First-principles data

Sc4Ir3Zn [R-3m]
functional: r²SCAN
closest Sc–Ir contact distance: 2.77 angstrom
closest Sc–Zn contact distance: 2.81 angstrom

Ba3Np2N6 [I4/mmm]
functional: r²SCAN
closest Np–N contact distance: 1.98 angstrom
closest Ba–N contact distance: 2.82 angstrom

Ce2SBr2 [R-3m]
functional: r2SCAN+rVV10
closest Ce–S contact distance: 2.85 angstrom
closest Ce–Br contact distance: 3.03 angstrom

ScMgPdCu [F-43m]
functional: r²SCAN
closest Mg–Cu contact distance: 2.78 angstrom
closest Mg–Pd contact distance: 2.78 angstrom
closest Sc–Pd contact distance: 2.78 angstrom

Fe3RhPt4 [Pmma]
functional: r²SCAN
closest Fe–Pt contact distance: 2.66 angstrom
closest Fe–Rh contact distance: 2.69 angstrom
shortest Pt–Pt distance: 2.69 angstrom
shortest Fe–Fe distance: 2.70 angstrom

Nb6InSn [Pm-3]
functional: r²SCAN
shortest Nb–Nb distance: 2.63 angstrom
closest Nb–Sn contact distance: 2.96 angstrom
closest Nb–In contact distance: 2.97 angstrom

Rb10Au4S [R-3m]
functional: r²SCAN
closest Rb–S contact distance: 3.32 angstrom
closest Rb–Au contact distance: 3.53 angstrom

C13H18N2O7 [P1]
functional: r2SCAN+rVV10
closest H–O contact distance: 0.97 angstrom
closest H–N contact distance: 1.03 angstrom
closest C–H contact distance: 1.08 angstrom
closest C–O contact distance: 1.21 angstrom
shortest C–C distance: 1.35 angstrom
closest C–N contact distance: 1.36 angstrom

Cs2NiWS4 [Fddd]
functional: r2SCAN+rVV10
closest W–S contact distance: 2.23 angstrom
closest Ni–S contact distance: 2.24 angstrom
closest Cs–S contact distance: 3.52 angstrom

MnPtPuO6 [C2/c]
functional: r2SCAN+U
closest Mn–O contact distance: 1.95 angstrom
closest Pt–O contact distance: 2.00 angstrom
closest Pu–O contact distance: 2.10 angstrom

Rb2BiPuS4 [P2/m]
functional: r2SCAN+rVV10
closest Pu–S contact distance: 2.82 angstrom
closest Bi–S contact distance: 2.85 angstrom
closest Rb–S contact distance: 3.30 angstrom

LaNiRhB2C [I-4m2]
functional: r²SCAN
closest B–C contact distance: 1.50 angstrom
closest Ni–B contact distance: 2.17 angstrom
closest Rh–B contact distance: 2.17 angstrom
closest La–C contact distance: 2.69 angstrom

Hf5Sb9 [P4/n]
functional: r²SCAN
closest Hf–Sb contact distance: 2.91 angstrom

Pb3SI3Br [P21/m]
functional: r2SCAN+rVV10
closest Pb–S contact distance: 2.68 angstrom
closest Pb–Br contact distance: 3.05 angstrom
closest Pb–I contact distance: 3.18 angstrom

Ag2Nb3AsS6 [Amm2]
functional: r²SCAN
closest Nb–S contact distance: 2.46 angstrom
closest As–S contact distance: 2.52 angstrom
closest Ag–S contact distance: 2.56 angstrom

Er2Mn12P7 [P-6]
functional: r²SCAN
closest Mn–P contact distance: 2.30 angstrom
closest Er–P contact distance: 2.85 angstrom

Nb3Se5 [P1]
functional: r²SCAN
closest Nb–Se contact distance: 2.49 angstrom

YbSe4Cl6 [P-1]
functional: r2SCAN+rVV10
shortest Se–Se distance: 2.34 angstrom
closest Se–Cl contact distance: 2.53 angstrom
closest Yb–Cl contact distance: 2.58 angstrom

C15H12O2S [P-1]
functional: r2SCAN+rVV10
closest C–H contact distance: 1.08 angstrom
shortest C–C distance: 1.37 angstrom
closest C–O contact distance: 1.37 angstrom
closest O–S contact distance: 1.50 angstrom

K3AgF7 [Cm]
functional: r²SCAN
closest Ag–F contact distance: 1.92 angstrom
closest K–F contact distance: 2.58 angstrom

CuGa3Cr8Se16 [P-4m2]
functional: r²SCAN
closest Cu–Se contact distance: 2.43 angstrom
closest Ga–Se contact distance: 2.45 angstrom
closest Cr–Se contact distance: 2.52 angstrom

MgI2 [R-3m]
functional: r2SCAN+rVV10
closest Mg–I contact distance: 2.92 angstrom

Na3MgIn3I8 [R-3m]
functional: r2SCAN+rVV10
closest Mg–I contact distance: 2.97 angstrom
closest Na–I contact distance: 3.18 angstrom
closest In–I contact distance: 3.44 angstrom

MnTi4N5 [I4/mmm]
functional: r²SCAN
closest Mn–N contact distance: 2.11 angstrom
closest Ti–N contact distance: 2.11 angstrom